Simulation summary

We ran DFT (r2SCAN) on the (11-20) Ba2Li2CS surface (P-6m2, no. 187) (thickness t = 4.1 Å) and found that its work function is 2.08 eV.

When the (100) Ga2Te5 surface (I4/m, no. 87) (thickness t = 3.9 Å) is calculated with DFT (PBEsol), the work function is 5.52 eV.

When the (111) B32 LiZn surface (thickness t = 3.5 Å) is calculated with DFT-LDA, the work function is 3.06 eV.

When a neutral vacancy on the Sb sublattice (VSb) (site 3 of 3) in a sheet of ScSb3Se2Te4 (simulation box of 20 atoms) is calculated with revPBE (remark: doubtful), the work function is 4.90 eV.